{"compound": "rhombohedral SnZnS2", "space_group": "R-3m, #166", "method": "HSE", "lowest q = 0 optical phonon frequency ν_opt (minus sign if imaginary) [cm^-1]": -91.18}